DFT results

tetragonal Cs2PbClBr5 (I4mm, no. 107) | hybrid DFT (HSE06) | volume 38.6 Å³/atom
orthorhombic BaAu2GeTe4 (I222, no. 23) | DFT (r2SCAN) | volume 34.2 Å³/atom